compound, symmetry, case, theory, remark, result
pristine InAs(110), -, "etch step HCl(g) → Cl (on 1 In) + H (on 1 As) (HCl splitting its H-Cl bond, starting over In and As), 1.57 nm² slab model", rev-vdW-DF2//r2SCAN+rVV10, not checked against measurements, "energy change on adsorption of the intact reactant (negative if bound) -0.50 eV; energy change on forming the product from the separated reactants -0.92 eV; energy of the same dissociation from the separated reactants to its lowest product found, which may be bonded otherwise than in the equation -1.07 eV"
protolytic elimination of HF from SiF4 + CH3SH to form SiF3SCH3 in the gas phase, -, -, r2SCAN-D4//ωB97X-D3(BJ), the same calculation in ωB97M-V missed its lab check on activation energies, activation enthalpy at 298 K relative to the separated reactants on the singlet surface 132.3 kJ mol⁻¹
gaseous Cu4Ni2(dmae)4(acac)2(OH)2Cl4, -, "from the crystal with space group P21/c, 2 formula units per primitive cell", rev-vdW-DF2, -, electric dipole moment 0.43 D; smallest harmonic vibrational wavenumber ν̃_min 16 cm⁻¹; average Cu–Cl bond length 2.222 Å; average Ni–O bond length 2.038 Å; average Cu–N bond length 2.053 Å; average Cu–O bond length 2.080 Å
cubic SiGe, "F-43m, No. 216", "struck Si lattice atom, primary knock-on atom with 4 bonds to Ge, given 29.7 eV of kinetic energy along [-1 0.15 0.55], 46° from head-on with a bonded neighbor, aimed 1.1 Å wide of the Ge atom 4.5 Å ahead, one 144-atom simulation at 0 K", r2SCAN molecular dynamics, -, primary knock-on atom (PKA) kinetic energy E_k at a simulation time of 37.41 fs 6.24 eV; primary knock-on atom (PKA) kinetic energy E_k at a simulation time of 56.52 fs 2.17 eV; primary knock-on atom (PKA) kinetic energy E_k at a simulation time of 82.46 fs 0.44 eV; primary knock-on atom (PKA) kinetic energy E_k at a simulation time of 125.42 fs 0.24 eV; primary knock-on atom (PKA) kinetic energy E_k at a simulation time of 185.04 fs 0.59 eV; primary knock-on atom (PKA) kinetic energy E_k at a simulation time of 279.22 fs 0.36 eV
"indium gallium oxide (amorphous, 3 In per 1 Ga)", -, "O atom (bonded to 2 In and 1 Ga; 3.70 Å from the defect) at an O vacancy (charge +2; the missing O was bonded to 3 In; nearest metals In at 2.2 Å, In at 2.3 Å, In at 2.4 Å, Ga at 3.6 Å and Ga at 3.8 Å)", r2SCAN, "not checked against measurements; a learned potential made the glass; includes a lasting rearrangement of the glass; without the cell's charged background, about 0.2 eV higher per unit of positive charge; with the core hole its sign may differ", initial-state O 1s core-level shift (CLS) from the mean O binding energy in the defect-free film -0.18 eV; initial-state chemical shift of the O 1s XPS binding energy from the same atom's defect-free value -0.02 eV
clean Ge(111)-2×2 adatom surface, -, "reaction SbCl3(g) → SbCl2* + Cl* (dissociative adsorption; SbCl2 goes to the Ge rest atom and Cl to the Ge adatom) at an adatom and the nearest rest atom (bare Ge and bare Ge), lateral cell area of 1.66 nm²", r2SCAN+rVV10, not checked against measurements, "energy of adsorption before reaction, with negative values for bound states -0.74 eV; E(product) − E(separated reactants) -1.68 eV"
boundary diffusion of C in hcp Ru along the (20-21)[1-210] symmetric tilt boundary, -, -, PBEsol, the same calculation in r2SCAN missed its lab check, interstitial C migration energy along [1-210] 0.97 eV; interstitial C migration energy along [10-1-4] 2.76 eV
bare monoclinic HfO2(-111), -, "O atom (in C12H10Co2O6; bonded to C, and to Hf of the surface; O-C 1.25 Å, O-surface Hf 2.14 Å) of reacted dicobalt hexacarbonyl tert-butylacetylene (rearranged), coverage 0.76 per nm²", r2SCAN on r2SCAN+rVV10 geometries, other products may be lower, net Bader charge of the oxygen atom in the ground state -1.25 e
hexagonal La2O3, "P-3m1, No. 164", "oxygen vacancy adjacent to a substitutional fluorine impurity at the oxygen site (V_O–F_O), charge -2, spin 3/2, on the O site with 6 La at a mean 2.73 Å and the O site with 4 La at a mean 2.39 Å, about Cs symmetry, nucleus: La with 6 O at 2.31 to 2.73 Å and 1 F at 2.96 Å, 3.83 Å from the atom with the most spin", HSE06, "hardly checked against measurements for such a metal; the ground state is unsure; the orbital term is left out, and may be large; the isotropic part lacks core polarization", eigenvalue of the ¹³⁹La hyperfine interaction tensor with the smallest absolute value 72.3 MHz; intermediate-magnitude principal value of the ¹³⁹La hyperfine tensor 72.4 MHz; lanthanum-139 principal hyperfine constant A_zz (largest in magnitude) 98.3 MHz
(CH3)3CNH2* dissociation to (CH3)3CNH* + H* on the HfN(100) surface exposing both Hf and N, -, -, RPBE//rev-vdW-DF2, "the barrier may be too low, as DFT didn't follow the whole path", "barrier height from the adsorbed reactant to the transition state 1.08 eV; apparent activation barrier, referenced to the gas-phase reactant 0.79 eV"
Ga2O3 with an amorphous structure, -, "Ga atom (bonded to 5 O; to 4 O without the defect; 3.98 Å from the defect) at interstitial H (charge -1; as H on metal; nearest metals Ga at 1.6 Å, Ga at 1.8 Å, Ga at 2.8 Å, Ga at 2.8 Å and Ga at 3.0 Å)", r2SCAN, "not checked against measurements; a learned potential made the glass; usually not the lowest form at this charge; includes a lasting rearrangement of the glass; without the cell's charged background, about 0.2 eV higher per unit of positive charge; with the core hole its sign may differ", initial-state Ga 1s core-level shift (CLS) from the mean Ga binding energy in the defect-free film 0.02 eV; initial-state chemical shift of the Ga 1s XPS binding energy from the same atom's defect-free value -0.03 eV
α-quartz SiO2, -, "substitutional gallium impurity at the silicon site adjacent to a substitutional carbon impurity at the oxygen site (Ga_Si–C_O), lowest-energy structure taken separately for each charge", r2SCAN, not checked against measurements, "relaxation volume ΔV_rel of the -1 charge state, Fermi energy at the valence band edge 20.6 Å3; trace of the relaxation volume tensor for q = -1, E_F at the CBM 5.6 Å3"
reaction Ni(tmeda)Cl2* + Al* → Ni(tmeda)Cl* + AlCl* on Al/Ni-terminated NiAl(110) precovered with 12.2 Al per nm², -, "1.64 nm² cell, tmeda: tetramethylethylenediamine", RPBE//rev-vdW-DF2, an adsorbed state may be short-lived; it may split as it lands; the surface itself rearranges, reaction barrier referenced to the separately adsorbed reactants 0.45 eV
S vacancy plus F close to the interface between amorphous Al2O3 and a MoS2 monolayer, -, "1L-MoS2 side of interface 1, defect-interface separation 1.5 Å", r2SCAN+rVV10, one site in one model; shallow levels aren't counted, ground-state charge for an electron chemical potential at the VBM of monolayer MoS2 1 e; charge state with the lowest formation energy for E_F at the CBM of ML MoS2 -1 e
aqueous-phase Si–N bond cleavage of Si(SiH3)2(NH2)–NHSiH3 (Si-rich nitride cluster) by OH⁻ ion, -, "plus 3 explicit H2O, etchant conc. 1 M, proceeding associatively", ωB97M-V/SMD//B3LYP-D4, "this method missed its lab check; in ωB97M-V/SMD it lies below a neighboring minimum, so is no barrier from that side", TS4 Gibbs energy ΔG referenced to the separate reactants at 25 °C (transfer of hydrogen) 36.9 kJ mol⁻¹
bare Ta(110), -, "surface Ta atom (bonded to 10 Ta, and to Cl and W of the adsorbate; 0.2 Å above the adsorbate-free surface's top heavy atom) beside reacted WCl5 (split into ClW (on Ta) and 4 × Cl (on Ta)), coverage 0.81 per nm²", r2SCAN+rVV10, other products may be lower, shortest Ta–Ta bond length 2.89 Å; length of the longest tantalum–tantalum bond 3.42 Å; d(Ta–Cl_ads) 2.66 Å; d(Ta–W_ads) 2.70 Å